Computed values

r²SCAN+rVV10 predicts that C7H5NOS (space group P-1) has a valence-band separation Ev1 − Ev2 of 0.04 eV.